First-principles data

DFT (PBEsol) run on Nb2VCN2 (P3m1, #156) finished: c-axis resistivity–mean free path product = 31.23 10⁻¹⁶ Ω m²
DFT (PBEsol) run on W2NbCN2 (P-6m2, #187) finished: c-axis resistivity–mean free path product = 12.66 10⁻¹⁶ Ω m²
DFT (PBEsol) run on TaVC (tantalum vanadium carbide) (P3m1, #156) finished: c-axis resistivity–mean free path product = 23.60 10⁻¹⁶ Ω m²
PBE+D3(BJ) run on SnNbS3Se (P3m1, #156) finished: c-axis resistivity–mean free path product = 69.37 10⁻¹⁶ Ω m²